DFT results

compound, space group, system, functional, remark, result
WMoO6, Cmm2, started as Cmm2 (form 1), DFT (PBE), -, heat of formation -2.07 eV per atom
Nb4SbAsN2, Pc, -, PET-OMat-S (machine-learned potential), -, heat of formation -0.52 eV per atom
Cd3Zn5, Pmm2, -, DFT (PBEsol), -, N(E) within ~0.2 eV of E_F 0.266 states/eV per atom
LiAgGeS3, P21, -, DFT (PBE), -, heat of formation -0.58 eV per atom
WFeCu2Sb2, P4mm, +1.5% uniaxial strain along [110], DFT (PBEsol), "doubtful: the average over energy may be far from the value at the Fermi level itself, and can even change the other way", N(E) within ~0.4 eV of E_F 0.724 states/eV per atom
FeI2, -, free-standing 2D crystal, HSE06 hybrid DFT, -, largest local spin magnetic moment μ_spin 3.585 μB
Ag3AuCu2Sn2, Pm, -, DFT (PBEsol), -, volume per atom 16.9 Å^3/atom
CaSnNCl, R3m, -, PET-MAD-S 1.6 (machine-learned potential), -, volume per atom 21.5 Å^3/atom
MgSiSe3, Cm, at 1.5 GPa, HSE06@PBE, -, calculated band gap 1.63 eV
Sn4GeSi3, Pm, -, PW91, -, N(E) within ~0.2 eV of E_F 0.083 states/eV per atom
CuSbCl4, C2/m, -, DFT-LDA, -, CBM effective mass 0.64 m0
In4AlN5, I4/mmm, -, SevenNet-0 (machine-learned potential), -, shear modulus (VRH average) 78.18 GPa; VRH Young's modulus 204.6 GPa; second-order elastic constant C11 308.2 GPa; second-order elastic constant C12 107.8 GPa; second-order elastic constant C13 137.9 GPa; second-order elastic constant C33 226.0 GPa